| compound | space group | case | method | remark | substitution energy [eV] |
|---|---|---|---|---|---|
| rhombohedral In1 Ni3 Se2 Sn1 | R-3m | Te_Se center, 1 out of 8 | DFT (LDA) | doubtful: it includes the strain energy of another functional's geometry | 0.79 |
| Mn3Al9Si | P63/mmc | Mo substituting for Mn, 1 in 6 | DFT-r2SCAN | - | 0.32 |
| monoclinic Ba2 Bi1 Nb1 O6 | C2/m | Zn_Bi center, 1 out of 4 | DFT-PBEsol | - | 0.23 |
| RaAs3 | C2/m | K substituting for Ra, 1 in 8 | MS0 | doubtful: it includes the strain energy of another functional's geometry | 1.36 |
| cubic Li1 Pd1 Sc1 Sn1 | F-43m | Pb_Sn center, 1 out of 8 | vdW-DF | doubtful: it includes the strain energy of another functional's geometry | 0.73 |
| tetragonal Ba2 Cd1 O6 W1 | I4/m | Ca_Ba center, 1 out of 6 | SOGGA | doubtful: it includes the strain energy of another functional's geometry | 0.59 |
| SrAg5 | F-43m | Na substituting for Sr, 1 in 4 | DFT-PBEsol | doubtful | 0.99 |
| Zr3W3Al2C4 | P3m1 | Ti substituting for Zr (site 2 of 3), 1 in 12 | SOGGA | doubtful: it includes the strain energy of another functional's geometry | -0.04 |